First-principles data

surface step CCHCH2CCCH2CHC* + O* → CCHCH2CCCHCHC* + OH* on the (211) face of iridium by RPBE//rev-vdW-DF2 => activation barrier with respect to the separately adsorbed reactants 1.13 eV
isolated system of one neutral potassium atom and one neutral zirconium atom, for the lowest-energy unrestricted determinant found by scalar-relativistic r2SCAN => spin-squared expectation value ⟨S²⟩ at 2 Å 3.79, spin-squared expectation value ⟨S²⟩ at 2.2 Å 3.80, spin-squared expectation value ⟨S²⟩ at 2.4 Å 3.81, spin-squared expectation value ⟨S²⟩ at 2.6 Å 3.82, spin-squared expectation value ⟨S²⟩ at 2.8 Å 3.83
Si(100)-(2×1), with one Br on each dimer atom, etch step (*Si)2SiBr2 → the surface without it + SiBr2(g) (SiBr2 leaving; once the site has reacted with 1 HBr), 1.18 nm² cell by HSE06-D3(BJ)//r2SCAN+rVV10 with a ωB97M-V cluster correction (remark: r2SCAN+rVV10 missed its lab check on barriers; includes the strain of a crowded layer) => E_a 2.02 eV, reverse barrier height referenced to the adsorbed products 0.19 eV, effective barrier including desorption, defined as the largest rise from any state to a later state 2.53 eV
Σ73 (11 -3 4)[11-2] symmetric tilt grain boundary in bcc Mo by PBEsol (remark: the same calculation in r2SCAN missed its lab check) => σ_GB (grain boundary energy) 2.112 J m-2
SiBr4 adsorbed on Si-terminated TiSi(210) (axes b < c < a) by r2SCAN+rVV10//rev-vdW-DF2 (remark: the same calculation in rev-vdW-DF2 missed its lab check) => E_ad (negative = bound) -0.76 eV, formation energy relative to HBr(g), SiH4(g) and H2(g) -3.89 eV
bare β-Ga2O3(010), reaction Ga* + 3 CF3COOH(g) → Ga vacancy holding 3 H + Ga(CF3COO)3(g) at a top Ga atom (originally bonded to 3 O), 1.37 nm² cell by r2SCAN+rVV10 (remark: this method missed its lab check on which materials etch; the surface is metastable, as it has a lower form) => overall reaction energy, normalised to the number of atoms removed -3.33 eV
substitutional Al on the Hf site with a paired O vacancy at the 180° domain boundary on the (100) plane in polar Pca2₁ HfO2, with the tetragonal pattern reversed and the polar layers in register, charge +1, defect at (0, 0, 0) and (0.25, -0.25, -0.25) of the non-polar parent's cell, 3-fold O site, one defect per 51 Å² of wall by r2SCAN+rVV10 (remark: not checked against measurements; the defect partly reverses its neighbours; the defect changes its form as the wall passes; uncorrected for its images' field, which can attract the wall) => absolute energy difference between the two domains 0.648 eV
InAs (indium monoarsenide) [F-43m], Frank partial of vacancy type, (111) stacking fault bounded by 1/3⟨111⟩ partials running along ⟨110⟩, minimum-energy core found, arrayed dipoles with a core-to-core spacing of 16 Å by LAK on r2SCAN geometries (remark: the same calculation in HSE06 missed its lab check; the cell has little or no gap, so it may not be converged; bands overlap or are partly filled) => energy of the highest occupied state above the bulk valence band maximum, taken over both cores, for a bulk band gap of 0.26 eV 0.47 eV, lowest empty electronic level of the two cores, referenced to the bulk E_v (E_g,bulk = 0.26 eV) 0.47 eV
perovskite-structured SrTiO3, (111) film clamped to the lattice of SrNbO3, space group Cc, pseudocubic axes a ≤ b ≤ c, single domain at 0 K and fixed strain by r2SCAN+rVV10 with PBEsol's Born charges and ε∞ (remark: this method missed its lab check; the cell is polar, so this may be a frozen ferroelectric's response; omits the quantum motion that keeps real SrTiO3 non-polar) => lowest principal value of the static dielectric constant κ 46.6, median eigenvalue of the static permittivity tensor ε_s 61.7, maximum principal static relative permittivity 153
ordered Ge0.25Si0.75 [P-4m2], Zr atom occupying a Ge lattice site, atomically ordered alloy by HSE06 => shortest Zr–Si bond length, q = 0 2.53 Å, off-center distance of the Zr dopant, charge state 0 0.92 Å
initially bare α-Al2O3(0001), after replacing 0.7 O per nm² by 2 Cl each, reaction O(surface) + 2 HCl(g) → 2 Cl(surface) + H2O(g), 1.37 nm² cell by RPBE//r2SCAN+rVV10 (remark: not checked against measurements) => mean energy of reaction for building up this coverage from zero -2.00 eV
substitutional W at the Mo site 3.1 Å below the Si-terminated (112) surface of tetragonal MoSi2 by rev-vdW-DF2 (remark: this method missed its lab check on pure metals) => substitution energy E_sub (W on the Mo site, elemental solid reference states) 0.47 eV, E_seg (vs. equivalent site 5.0 Å deep, negative when this site is preferred) 0.01 eV